Computed values

AgO<sub>5</sub>TeV (space group P2<sub>1</sub>/c, monoclinic) | r²SCAN | single-crystal elastic constant C44 16.0 GPa | single-crystal elastic constant C55 27.5 GPa | single-crystal elastic constant C66 20.2 GPa | single-crystal elastic constant C15 7.4 GPa | single-crystal elastic constant C25 3.7 GPa | single-crystal elastic constant C35 11.8 GPa
BaCuO<sub>7</sub>Te<sub>2</sub> (space group Ama2, orthorhombic) | r²SCAN | single-crystal elastic constant C11 253 GPa | single-crystal elastic constant C12 58.4 GPa | single-crystal elastic constant C13 63.7 GPa | single-crystal elastic constant C22 96.4 GPa | single-crystal elastic constant C23 30.8 GPa | single-crystal elastic constant C33 259 GPa
Co<sub>4</sub>GaMn<sub>15</sub> (space group P4/mmm, tetragonal) | r²SCAN | single-crystal elastic constant C11 205 GPa | single-crystal elastic constant C12 10.7 GPa | single-crystal elastic constant C13 90.3 GPa | single-crystal elastic constant C33 117 GPa | single-crystal elastic constant C44 111 GPa | single-crystal elastic constant C66 50.4 GPa
C<sub>4</sub>H<sub>14</sub>Al<sub>2</sub>N<sub>2</sub>O<sub>10</sub>P<sub>2</sub> (space group P2<sub>1</sub>/c, monoclinic) | r2SCAN+rVV10 | single-crystal elastic constant C11 46.6 GPa | single-crystal elastic constant C12 32.0 GPa | single-crystal elastic constant C13 20.4 GPa | single-crystal elastic constant C22 104 GPa | single-crystal elastic constant C23 27.6 GPa | single-crystal elastic constant C33 91.1 GPa
Ru<sub>3</sub>Sc<sub>5</sub> (space group P4/mmm, tetragonal) | r²SCAN | single-crystal elastic constant C11 226 GPa | single-crystal elastic constant C12 54.8 GPa | single-crystal elastic constant C13 58.3 GPa | single-crystal elastic constant C33 110 GPa | single-crystal elastic constant C44 42.0 GPa | single-crystal elastic constant C66 37.7 GPa
InPt<sub>2</sub>Si<sub>2</sub> (space group C2/m, monoclinic) | r²SCAN | single-crystal elastic constant C46 -13.2 GPa
Ca<sub>2</sub>Cu<sub>2</sub>Ga (space group Immm, orthorhombic) | r²SCAN | single-crystal elastic constant C44 28.2 GPa | single-crystal elastic constant C55 18.1 GPa | single-crystal elastic constant C66 51.1 GPa
BiIn<sub>2</sub>La<sub>8</sub> (space group C2/m, monoclinic) | r²SCAN | single-crystal elastic constant C44 22.1 GPa | single-crystal elastic constant C55 14.3 GPa | single-crystal elastic constant C66 22.8 GPa | single-crystal elastic constant C15 -2.4 GPa | single-crystal elastic constant C25 1.4 GPa | single-crystal elastic constant C35 -0.3 GPa